DFT-LDA run on Zn2SO (#26) (remark: doubtful: it includes the strain energy of another functional's geometry) finished: ZnO–ZnS mixing energy (P63mc endmembers as reference) = 65.39 meV atom⁻¹